Simulation summary

When B2FeNi (space group Imma) (+3% biaxial strain in the (001) plane) is calculated with DFT (PBEsol), the longest distance from B to its first shell of neighbours is 2.183 Å and the strain normal to the (001) plane is -2.042 %.

When GaB3N2P2 (space group Cm) (+1% biaxial strain in the (001) plane) is calculated with PBE+D3(BJ), the longest distance from B to its first shell of neighbours is 1.676 Å and the strain normal to the (001) plane is -0.540 %.

We ran DFT (PBEsol) on BFe (space group Pnma) (+1.2% uniaxial strain along [010]) and found that its longest distance from B to its first shell of neighbours is 1.806 Å and its mean transverse strain is -0.490 %.

When As4BIn3 (space group Pm) (+4.5% uniaxial strain along [010]) is calculated with DFT (PBE), the longest distance from B to its first shell of neighbours is 2.443 Å and the mean transverse strain is -1.086 %.

When B2CoFe (space group Amm2) (+1% uniaxial strain along [100]) is calculated with DFT (PBE), the longest distance from B to its first shell of neighbours is 1.847 Å and the mean transverse strain is -0.390 %.

When m-B3Ni4 (+1% biaxial strain in the (100) plane) is calculated with DFT (PBE), the longest distance from B to its first shell of neighbours is 2.131 Å and the strain normal to the (100) plane is -0.702 %.

When AlB2Mn2 MAB phase (-2.4% uniaxial strain along [100]) is calculated with DFT (PBE), the longest distance from B to its first shell of neighbours is 1.733 Å and the mean transverse strain is 0.912 %.

We ran DFT (PBEsol) on AlBInN3 (space group P2_1) (-3.6% uniaxial strain along [010]) and found that its longest distance from B to its first shell of neighbours is 1.629 Å and its mean transverse strain is 0.954 %.

We ran DFT (PBEsol) on BNiSi2Ti5 (space group Amm2) (-1% biaxial strain in the (001) plane) and found that its longest distance from B to its first shell of neighbours is 2.445 Å and its strain normal to the (001) plane is 0.844 %.

When B4Fe3Ni (space group Pmn2_1) (+0.75% biaxial strain in the (100) plane) is calculated with DFT (PBEsol), the longest distance from B to its first shell of neighbours is 1.794 Å and the strain normal to the (100) plane is -0.747 %.

When AlB2InP4 (space group Amm2) (+1% uniaxial strain along [001]) is calculated with DFT (PBEsol), the longest distance from B to its first shell of neighbours is 2.085 Å and the mean transverse strain is -0.302 %.

We ran DFT (PBEsol) on MnFeB2 (space group P21/m) (+1% biaxial strain in the (001) plane) and found that its longest distance from B to its first shell of neighbours is 1.808 Å and its strain normal to the (001) plane is -1.062 %.

We ran DFT (PBE) on orthorhombic BF4Na (+1% biaxial strain in the (001) plane) and found that its longest distance from B to its first shell of neighbours is 1.421 Å and its strain normal to the (001) plane is -0.307 %.

We ran DFT (PBEsol) on B4Fe (space group Pnnm) (-1.5% biaxial strain in the (010) plane) and found that its longest distance from B to its first shell of neighbours is 2.094 Å and its strain normal to the (010) plane is 0.681 %.

We ran r2SCAN meta-GGA on beta-BMo (at 5 GPa) and found that its longest distance from B to its first shell of neighbours is 1.838 Å and its change in volume is -1.495 %.

When B3N2P (space group Cm) (-1.2% uniaxial strain along [010]) is calculated with DFT (PBEsol), the longest distance from B to its first shell of neighbours is 1.679 Å and the mean transverse strain is 0.137 %.

We ran DFT (PBEsol) on NaBS2 (space group P21/c) (+1.5% biaxial strain in the (001) plane) and found that its longest distance from B to its first shell of neighbours is 1.861 Å and its strain normal to the (001) plane is -1.712 %.

We ran r2SCAN+D3(BJ) on B2NP (space group Cmm2) (at 2 GPa) and found that its longest distance from B to its first shell of neighbours is 1.546 Å and its change in volume is -5.926 %.